Simulation summary

| formula | symmetry | case | theory | result |
|---|---|---|---|---|
| Ta3C | R-3m | - | DFT-PBEsol | atomic volume 14.8 Å^3/atom |
| Ca₇PbCu₁₆S₁₆(011̄1) | P3̄m1, #164 | - | DFT-r2SCAN | specific surface energy 0.35 J/m² |
| CaHfN₂ | R3̄m, #166 | - | DFT-HSE06 | HSE06 conduction-band complexity factor 4.4; HSE06 conduction-band effective mass in the light-mass direction 0.31 m_0; me* (HSE06, heaviest direction) 0.32 m_0; assured electron complexity factor (HSE06) 4.4; assured HSE06 electron DOS effective mass 0.83 m_0; minimum direct CB1–CB2 splitting near the CBM (HSE06, up to 5 eV) 4.95 eV |
| Pb₅Bi₂Se₈ | P3̄m1, #164 | neutral V_Se center | r²SCAN+rVV10 | change in total cell magnetization due to one vacancy 0.00 Bohr magnetons |